Br atom transfer from adsorbed AlBrI3 to the Al-terminated Al3Ta(110) surface, leaving AlI3* / harmonic transition-state theory on rev-vdW-DF2 (remark: this method missed its lab check on barriers; a bond is so stretched that an adsorbate may be little more than its pieces) / log10(kf/s⁻¹) at 200 °C 11.6 / log10(kf/s⁻¹) at 300 °C 11.7 / log10(kf/s⁻¹) at 400 °C 11.8
O vacancy in the interfacial region of orthorhombic Hf0.5Zr0.5O2(100) on amorphous Al2O3, 0.0 Å into the amorphous Al2O3 from interface 1, at a site bonded to 2 Al + 1 Hf + 1 Zr / HSE06 (remark: one site in one model; a lower structure may be missing; this method missed its lab check; includes rebonding) / vertical level above valence band of orthorhombic Hf0.5Zr0.5O2 (charge +2 to +1) 5.62 eV / reorganisation energy released in charge state +1 after vertical charge transition from +2 1.39 eV / vertical level above valence band of orthorhombic Hf0.5Zr0.5O2 (charge +1 to +2) 2.78 eV / reorganisation energy released in charge state +2 after vertical charge transition from +1 1.45 eV / ΔQ (+2/+1) 7.8 amu^½ Å
gaseous AsCl2, name: arsenic dichloride / ωB97M-V//ωB97X-D3(BJ) (remark: a ground state's spin is unsure) / ΔE_relax (anion, neutral geometry → anion geometry) -0.22 eV
Gd-doped tetragonal (P42/nmc) Hf0.5Zr0.5O2 with Gd on 6.25% of cation sites and compensating vacancies on 1.56% of O sites, clamped to the polar phase's (001) plane at -3% biaxial strain, in its own lowest orientation, one quasi-random Hf15Zr15Gd2O63 cell / LDA (remark: the same calculation in r2SCAN+rVV10 missed its lab check) / mean strain-clamped static permittivity, electronic plus ionic 33.6 / static ε33^S/ε0 (axis 3 along both the film normal and the fourfold axis) 22.5 / minimum principal value of the static relative permittivity tensor at fixed strain 22.5 / ε2^S (static, ε1^S ≤ ε2^S ≤ ε3^S, principal values) 38.1 / ε_max^S (static, largest principal value) 40.3
H-passivated Si0.5Ge0.5(001)-(2×1) strained to the Si lattice constant (−2.0%), reaction GeH4(g) + H* → GeH3* + H2(g) (exchange with a surface group; the molecule's Ge atom gives one of its own H atoms to the leaving group, and takes the surface's) at a surface Si atom, 2.36 nm² cell / ωB97M-V//r²SCAN+rVV10 (remark: not checked against measurements; one random arrangement of the alloy) / adsorption energy of the reactant before it reacts (negative values mean binding) -0.28 eV / net reaction energy including product desorption, from separated reactants to separated products -0.26 eV / E_rxn with the gaseous product still adsorbed, relative to the separated reactants -0.32 eV / desorption energy of the volatile product 0.06 eV
the aqueous cleavage of the Si-F bond of SiH3-F by water, 3 further explicit waters, in pure water, associative path / ωB97M-V/SMD//B3LYP-D4 (remark: this method missed its lab check; in ωB97M-V/SMD it lies below a neighboring minimum, so is no barrier from that side) / free energy of the second transition state (2 hydrogen transfers) with respect to the isolated reactants at 25 °C 62.5 kJ mol⁻¹ / Gibbs free energy of the third transition state (Si–F cleavage with 2 H transfers) relative to the separated reactants at 25 °C 63.0 kJ mol⁻¹
elementary step RhCl(CO)* + * → Rh(CO)* + Cl* on Rh(111) / harmonic transition-state theory on r²SCAN+rVV10//rev-vdW-DF2 (remark: the same calculation in rev-vdW-DF2 missed its lab check on barriers; the slab's lower magnetic state isn't used) / log10(kf/s⁻¹) at 200 °C 8.0 / log10(kf/s⁻¹) at 300 °C 8.8 / log10(kf/s⁻¹) at 400 °C 9.4 / log10 of the reverse rate constant in s⁻¹ at 300 °C, per site at unit coverages 11.5
the reaction RuO2* → RuO* + O* on Ru(0001) precovered with 3.9 O per nm², 1.02 nm² cell / optB88-vdW//rev-vdW-DF2 (remark: the same calculation in rev-vdW-DF2 missed its lab check on clean surfaces' barriers; the layer rearranges into a higher form than its reference, and a lower one may exist; the clean surface was searched harder than the layer) / transition-state energy relative to that on the clean surface, both referenced to the gas phase 0.98 eV
gaseous MnO2⁺, cation of: manganese dioxide / ωB97M-V//ωB97X-D3(BJ) (remark: a ground state's spin is unsure) / ground-state 2S + 1 value 3
gas-phase ion-pair formation e⁻ + Al(OiPr) → Al⁺ + OiPr⁻ + e⁻ / CCSD(T)//ωB97X-D3(BJ) (remark: not checked against measurements) / minimum energy thermochemically required for the reaction at 0 K 9.30 eV
addition channel of the gas-phase MoO2I2 + Si2H6 reaction leading to MoO(SiH3O)(SiH3)I2 / PW6B95-D3(BJ)//ωB97X-D3(BJ) (remark: not checked against measurements) / ΔHr(T = 298 K) -78.1 kJ mol⁻¹
InGaZnO4 (amorphous, quench rate = 270 K/ps), nearest metal to an H on metal at an O vacancy holding two H (charge 0) / LAK on r²SCAN geometries (remark: such values missed their lab check; a learned potential made the glass; some sites include a lasting rearrangement of the glass) / mean abs(C_Q) of ⁶⁷Zn for 5 sites with Zn as that atom 19.9 MHz / ⁶⁷Zn NMR quadrupolar coupling magnitude abs(C_Q), lowest of 5 Zn sites 13.6 MHz / upper end of the range of ⁶⁷Zn C_Q magnitudes across 5 sites occupied by zinc 23.5 MHz / spread (1 s.d.) in the absolute value of the nuclear quadrupole coupling constant C_Q of ⁶⁷Zn among 5 sites where the atom is zinc 3.9 MHz / average magnitude of C_Q(⁷¹Ga) over 8 such Ga sites 21.5 MHz / minimum absolute ⁷¹Ga quadrupolar coupling constant C_Q among 8 sites where that atom is Ga 5.5 MHz
Na (space group P63/mmc), r2SCAN structure / PBEsol / a-axis ρ₀λ figure of merit in the constant-mean-free-path approximation 14.3 ×10⁻¹⁶ Ω m² / ρλ along the c axis at constant λ 14.3 ×10⁻¹⁶ Ω m² / product of bulk resistivity and electron mean free path ρ0λ (constant λ, conductivity averaged over directions) 14.3 ×10⁻¹⁶ Ω m²
an O vacancy near the interface of monoclinic HfO2(001) on amorphous SiO2, 6.0 Å into the amorphous SiO2 from interface 1, total charge 0, reaction: Si-Si + a free H atom → Si• + H-Si, or a bridge of H / LC-ωPBE (remark: one path at one site in one model; not checked against measurements) / energy of the initial state relative to the neutral site alone and a free H atom 0.06 eV / energy of the transition state relative to the neutral site alone and a free H atom 0.15 eV / energy of the final state relative to the neutral site alone and a free H atom -0.51 eV
wurtzite GaN (space group P63mc), Nb on Ga's site / DD-RSH-CAM / zero-phonon line (ZPL) for hole capture at q = +1 2.74 eV / E_rel (h⁺ capture at q = +1) 0.68 eV / average phonon energy for hole capture in charge state +1 85 meV / S (Huang–Rhys, lower bound) for h⁺ capture at q = +1 8.0 / classical energy barrier for hole capture by multiphonon emission at charge +1 1.58 eV / luminescence band maximum for radiative capture of a hole by the defect with charge +1 2.07 eV
non-crystalline Ga2O3, O atom (bonded to 3 Ga; 3.13 Å from the defect) at interstitial H (charge -1; as a hydroxyl; nearest metals Ga at 2.3 Å, Ga at 2.5 Å, Ga at 2.6 Å, Ga at 2.9 Å and Ga at 3.2 Å) / r2SCAN (remark: not checked against measurements; a learned potential made the glass; metals trap two of the electrons, and in HSE06 such forms are almost never as stable as charge +1; includes a lasting rearrangement of the glass; without the cell's charged background, about 0.2 eV higher per unit of positive charge; with the core hole its sign may differ) / initial-state O 1s core-level shift (CLS) from the mean O binding energy in the defect-free film 0.44 eV / defect-induced initial-state shift in the O 1s binding energy of the same atom 0.06 eV
C54 titanium disilicide (space group Fddd), (100) top surface, current in that plane and perpendicular to [011], single crystal with fully diffuse surfaces, with a the shortest axis and c the longest / r²SCAN + a Boltzmann size-effect model (remark: not checked against measurements; its bulk resistivity comes from a calculation that missed its lab check) / thin-film resistivity at 295 K and 5 nm thickness 25.3 μΩ-cm / thin-film resistivity at 295 K and 10 nm thickness 18.4 μΩ-cm / thin-film resistivity at 295 K and 20 nm thickness 14.7 μΩ-cm
the gas-phase dissociation TiFCl2 → TiCl2 + F / B2GP-PLYP-D3(BJ)//ωB97X-D3(BJ) (remark: not checked against measurements) / dissociation energy at 0 K 6.03 eV
quartz (silica) (space group P3_221), point defect V_O, charge +2, atom: O with 3 Si at 1.77 to 1.81 Å, 1.8 Å from the defect / r2SCAN / net Bader charge on O in the ground state -1.65 e / defect-induced change in the Bader charge on oxygen -0.03 e
the reaction TiH(CH3)Cl2* + H* → Ti(CH3)Cl2* + H2* on Al-terminated Al3Ti(110) / harmonic transition-state theory on r²SCAN+rVV10//rev-vdW-DF2 (remark: the same calculation in rev-vdW-DF2 missed its lab check on barriers; the saddle is only one stage's, and another may be higher; DFT didn't follow the whole path) / common logarithm of the rate constant of the forward reaction in s⁻¹ per site, at 200 °C and unit coverages 3.3 / common logarithm of the rate constant of the forward reaction in s⁻¹ per site, at 300 °C and unit coverages 5.0 / common logarithm of the rate constant of the forward reaction in s⁻¹ per site, at 400 °C and unit coverages 6.3
bare Cu(111) slab, reaction Ta(NMe2)5 → Ta(NMe2)4* + NMe2* (Ta(NMe2)5 = pentakis(dimethylamido)tantalum), 0.88 nm² cell / RPBE//r²SCAN+rVV10 (remark: r2SCAN+rVV10 missed its lab check on barriers; crowded by its periodic images) / activation barrier from the adsorbed state 2.60 eV / ΔE‡ relative to the separated reactants 3.33 eV
C14 ScRu2, averaged over orientations, single crystal with fully diffuse surfaces / r²SCAN + a Boltzmann size-effect model (remark: not checked against measurements; its bulk resistivity comes from a calculation that missed its lab check) / square-wire resistivity at 295 K and 5 nm linewidth 87.8 μΩ-cm / square-wire resistivity at 295 K and 10 nm linewidth 75.6 μΩ-cm / square-wire resistivity at 295 K and 20 nm linewidth 69.8 μΩ-cm / square-wire resistivity at 295 K and 50 nm linewidth 66.5 μΩ-cm
aluminum arsenide (AlAs), point defect Cl_As, charge +2, no free-carrier scattering, 1e20 defects/cm³ / PBEsol (partly with r²SCAN force constants) + T-matrix and Boltzmann transport (remark: the same calculation in r2SCAN missed its lab check on dopants that give free carriers; rough, as an atom is too loosely held to be harmonic) / lattice thermal conductivity κL at 300 K in the mass-only approximation for defect scattering 54.0 W/(m·K)
clean amorphous Al2O3, surface Al atom (bonded to 3 O, and to Cl of the adsorbate; 0.2 Å below the adsorbate-free surface's top heavy atom) beside intact adsorbed HfCl4, coverage 0.90 per nm² / HSE06 ΔSCF on r²SCAN+rVV10 geometries (remark: its lab check passed, but had no case like this; one small patch, and a learned potential made the glass; its calibration, in a metal, may not carry over; at best metastable, as a reacted form is lower) / binding energy Eb of the aluminum 2p3/2 level with respect to the vacuum level of the surface without adsorbates (calibrated to one measured line) 80.04 eV